First-principles data

At the r2SCAN+rVV10 level, BiCuIn4Se8 in No. 160 shows a states at Fermi level with spin-orbit coupling of 0.03 per eV per atom.